First-principles data

| formula | symmetry | system | theory | remark | result |
|---|---|---|---|---|---|
| TiAl3-type VPt3 | - | Ir incorporated on the vanadium sublattice (Ir_V), with 12.5% iridium | DFT (r2SCAN) | - | mean density of states in a window of roughly ±0.4 eV centred on EF 0.847 states/eV per atom; DOS spin polarization near EF 28.06 %; total spin moment per cell 6.208 Bohr magnetons; max. atomic spin moment ms 1.492 Bohr magnetons |
| Nb2Co3Sn(10-10) | P6_3/mmc | 12.9 Å thick film | DFT (r2SCAN) | - | mean density of states in a window of roughly ±0.2 eV centred on EF 1.190 states/eV per atom |
| Cs4RhO4(010) | C2/m | 6.6 Å thick film | HISS | - | magnetic moment per atom 0.33 Bohr magnetons per atom |
| W2SnS4Se2 | - | 2D sheet | DFT (LDA) | doubtful | EA 5.42 eV |
| MgZn7S7Te | P1 | neutral Zn-site vacancy (V_Zn) (site 6 of 7), 32-atom supercell | DFT (r2SCAN) | doubtful: the moment doesn't fit the electron count, so bands are partly filled on this k-mesh | total spin moment per cell 1.111 Bohr magnetons; max. atomic spin moment ms 0.331 Bohr magnetons |
| MoCo3Al2 | P4/mmm | - | EAM (force field) | doubtful: it relaxed to a cell whose proportions differ from the given one's by over 8% | lowest zone-centre optic mode frequency (negative when imaginary) 90.56 cm^-1 |
| BaAgSF(100) | P4/nmm | 8.4 Å thick film | HISS | - | calculated smallest valence-to-conduction band gap at the same k-point 2.764 eV |
| TiMoSi | Pnma | (001) surface, 4.0 Å film | r2SCAN+D3(BJ)-ATM | doubtful: it includes the strain energy of another functional's geometry | surface energy σ 2.82 J m⁻² |
| Sc2N | I41/amd | (001) surface, 4.7 Å film | DFT (PBEsol) | - | surface energy σ 1.34 J m⁻² |
| BiVO4 | C2 | (100) surface, 12.6 Å film | TASK | - | EA 4.47 eV |
| Ag5F4Br(100) | I4/m | 3.9 Å thick film | hybrid DFT (HSE06) | - | EA 3.79 eV |
| CaScPt2Al | I-4m2 | neutral Al-site vacancy (V_Al), 45-atom supercell, referenced to the pure elements | SevenNet-l3i5 (machine-learned potential) | - | E_f 1.92 eV |